Co2Pt3PdNi2 (Pmm2), -3% biaxial strain in the (100) plane by LDA -> electronic DOS in a window of about ±0.2 eV centered on the Fermi energy 1.531 states/eV per atom, spin polarization around the Fermi energy -64.38 %, maximum site-projected spin moment 1.843 μB
AlSnTe2 (P4/mmm), on the lattice of InSnTe2 by r2SCAN -> electronic DOS in a window of about ±0.2 eV centered on the Fermi energy 0.398 states/eV per atom, mean magnitude of the group velocity on the Fermi surface 6.098 10⁵ m/s
N3 Nb1 Ti1 Zr1 (I4mm, tetragonal) by PBEsol -> electronic DOS in a window of about ±0.2 eV centered on the Fermi energy 0.436 states/eV per atom
C5 Ta1 Ti4 (I4/mmm, tetragonal), biaxial ε∥ = +1.6%, (100) plane by PBE -> electronic DOS in a window of about ±0.2 eV centered on the Fermi energy 0.224 states/eV per atom, ΔE vs. the undeformed cell 9.062 meV per atom, half-trace of the in-plane stress tensor (compression negative) 8.653 GPa
ZrZn3 (Pm-3m), on the lattice of TiZn3 by WC -> electronic DOS in a window of about ±0.2 eV centered on the Fermi energy 0.597 states/eV per atom, mean magnitude of the group velocity on the Fermi surface 4.459 10⁵ m/s
La2 Pt1 Si6 (Amm2, orthorhombic), -2.4% biaxial strain parallel to (001), zero out-of-plane strain by PBE -> electronic DOS in a window of about ±0.2 eV centered on the Fermi energy 0.340 states/eV per atom
C4 Hf1 Mo2 Ti1 (C2/m, monoclinic), uniaxial [010] strain of -1% by PBE -> electronic DOS in a window of about ±0.2 eV centered on the Fermi energy 0.315 states/eV per atom, ΔE vs. the undeformed cell 1.535 meV per atom, uniaxial stress (tension positive) -4.781 GPa
Mo1 N2 Nb1 (P3̄m1, trigonal), biaxial ε∥ = -1%, (101̄0) plane by PBE -> electronic DOS in a window of about ±0.2 eV centered on the Fermi energy 0.380 states/eV per atom, mean magnitude of the group velocity on the Fermi surface 6.127 10⁵ m/s
Ge2 O1 Te1 Zr2 (P4mm, tetragonal) by PBEsol (remark: doubtful) -> electronic DOS in a window of about ±0.2 eV centered on the Fermi energy 0.170 states/eV per atom
Li2PtGa (F-43m), +3% biaxial strain in the (110) plane, other dimensions held by r2SCAN -> electronic DOS in a window of about ±0.2 eV centered on the Fermi energy 0.337 states/eV per atom, mean magnitude of the group velocity on the Fermi surface 8.713 10⁵ m/s
Si1 Zr1 (Cmmm, orthorhombic) by vdW-DF-cx -> electronic DOS in a window of about ±0.2 eV centered on the Fermi energy 0.462 states/eV per atom, total-energy difference E − E_Pnma 365.4 meV per atom
ordered Zr₀.₅Ti₀.₅N (R3̄m, rhombohedral), at a pressure of 20 GPa by PBE -> electronic DOS in a window of about ±0.2 eV centered on the Fermi energy 0.370 states/eV per atom
γ′-Cu₃Al by LDA -> electronic DOS in a window of about ±0.2 eV centered on the Fermi energy 0.317 states/eV per atom
PdAu (R-3m), +1.5% biaxial strain in the (10-10) plane by r2SCAN -> electronic DOS in a window of about ±0.2 eV centered on the Fermi energy 0.570 states/eV per atom, mean magnitude of the group velocity on the Fermi surface 5.606 10⁵ m/s
O4 Ti1 V1, nanosheet by PW91 -> electronic DOS in a window of about ±0.2 eV centered on the Fermi energy 0.550 states/eV per atom, spin polarization around the Fermi energy 99.94 %, maximum site-projected spin moment 0.849 μB
WMoN2 (P-6m2), +3.6% shear strain between [11-20] and [0001] by PBEsol -> electronic DOS in a window of about ±0.2 eV centered on the Fermi energy 0.449 states/eV per atom